First-principles data

(110) ZnF2 surface, reaction Zn(Me2amd)* + F* + H(Me2amd)(g) → Zn(Me2amd)2* + HF(g) (Me2amd = N,N'-dimethylacetamidinate) at a top Zn atom (originally bonded to 5 F), 1.65 nm² slab cell
functional: ωB97M-V//r²SCAN+rVV10
remark: not checked against measurements; a state may be metastable
reaction energy of ligand uptake: 0.09 eV

quartz (silica) (space group P3221), P_Si–V_O center, charge -1, atom: O with 1 Si at 1.63 Å and 1 P at 1.67 Å, 1.5 Å from the defect
functional: r²SCAN ΔSCF
remark: such values missed their lab check
O 1s BE shift vs. pristine crystal: -1.29 eV
initial-state O 1s binding-energy shift with respect to the pristine crystal: -0.66 eV
ΔE_B(O 1s) due to final-state effects (vs. the pristine host): -0.63 eV

wurtzite AlN in which Ti replaces 8.33% of the cations and C replaces 8.33% of the anions, 0 GPa, Al44Ti4C4N44 quasirandom supercell, single configuration
functional: DFT (PBEsol)
basal-plane static dielectric constant at fixed strain: 9.20
ε_∥(0) for E ∥ c at fixed strain: 11.68

thermal ALD of Ru on Ru(10-15) from Ru(dmbd)(CO)3, then H2, doses: 10 Pa for 2 s then 100 Pa for 10 s, with 5 s purges, dmbd: 2,3-dimethylbutadiene
functional: a mean-field microkinetic model on rev-vdW-DF2 (worse than guessing on published processes)
remark: this model missed its lab check; every site acts as a step edge in the model; the model has no sink for the precursor's carbon, so any that stays limits growth; self-limited growth, with solid C favoured
net Ru growth per cycle at 300 °C: 0.29 atoms/nm²
net Ru growth per cycle at 400 °C: 0.21 atoms/nm²